VCoF₈ (space group #15) | r²SCAN+U | calculated least direct gap 2.57 eV
Ru₂BaO₆ (space group #162) | r²SCAN+rVV10 | spin polarisation of a current along its best direction 0.0 % | largest altermagnetic splitting 0.00 eV | mean altermagnetic splitting 0.000 eV